Computed values

ordered MgS0.5Te0.5(11-20) slab (space group R3m, No. 160), 6.4 Å film | mTASK | E_vac − E_VBM 5.85 eV
Rb2MgCl2I2(100) slab (space group I4/mmm, No. 139), 5.1 Å film | r2SCAN | E_vac − E_VBM 5.95 eV
Lu2ZrO5(010) slab (space group Cmcm, No. 63), 10.9 Å film | r2SCAN | E_vac − E_VBM 6.55 eV
Hf3S2SeTe3 (space group R3, No. 146), nanosheet, 2 layers | mBEEF | E_vac − E_VBM 5.05 eV
ordered In0.5Al0.5As0.5Sb0.5(100) slab (space group Pmn21, No. 31), 19.5 Å film | SG4 | E_vac − E_VBM 4.72 eV
Ag2GaBS4(100) slab (space group I-4, No. 82), 8.2 Å film | r2SCAN+rVV10 | E_vac − E_VBM 6.00 eV
calcium hydride iodide (CaHI) (space group P4/nmm, No. 129), nanosheet, 1 layer | HSE06+D3 | E_vac − E_VBM 7.14 eV
FrRb2Br3(10-10) slab (space group P-3m1, No. 164), 4.3 Å film | SG4 | E_vac − E_VBM 4.98 eV
plumboselite (Pb3SeO5), nanosheet, 1 layer | r2SCAN | E_vac − E_VBM 5.71 eV
Tl2HSBr (space group P21/m), (100) surface, 12.0 Å film | PBEsol | E_vac − E_VBM 4.88 eV
TiSn3S2Se6 (space group Cm, No. 8), nanosheet, 2 layers | MS-B86bl (remark: doubtful) | E_vac − E_VBM 5.92 eV
cesium hexafluoroiodate(V) (CsIF6) (space group R-3, No. 148), (11-20) slab, 8.1 Å film | AM05 | E_vac − E_VBM 7.48 eV
Li3YAs2(11-20) slab (space group P-3m1, No. 164), 12.6 Å film | HSEsol | E_vac − E_VBM 4.17 eV
Sb6SeTe8 (space group C2/m), sheet, 1 layer | TASK | E_vac − E_VBM 4.90 eV
Ge3SSeTe(010) slab (space group Cm, No. 8), 7.9 Å film | rev-vdW-DF2 | E_vac − E_VBM 5.00 eV
ordered Hg0.2Zn0.8S0.8Se0.2(100) slab (space group Imm2, No. 44), 7.8 Å film | HSE06 | E_vac − E_VBM 6.26 eV
YWN3(010) slab (space group C2/m, No. 12), 3.6 Å film | r2SCAN+SOC | E_vac − E_VBM 5.26 eV
PbCdBr2I2 (space group C2/m, No. 12), nanosheet, 2 layers | r2SCAN+rVV10 | E_vac − E_VBM 6.72 eV
LaNiO6I(11-20) slab (space group P312, No. 149), 10.4 Å film | LDA | E_vac − E_VBM 5.84 eV
Sb6SSe3Te5 (space group Cm, No. 8), nanosheet, 2 layers | rVV10 (remark: doubtful) | E_vac − E_VBM 5.08 eV
Zn3SeTe2 (space group P63mc), (10-10) surface, 7.2 Å film | HSE12 | E_vac − E_VBM 5.94 eV
CaCu2GeSe4(100) slab (space group I-42m, No. 121), 6.1 Å film | PBEsol | E_vac − E_VBM 4.78 eV
double perovskite Ca2AlNbO6(010) slab, 10.8 Å film | vdW-DF3-opt2 | E_vac − E_VBM 6.15 eV
PbSnSSe(010) slab (space group Cm, No. 8), 12.6 Å film | vdW-DF2 | E_vac − E_VBM 5.02 eV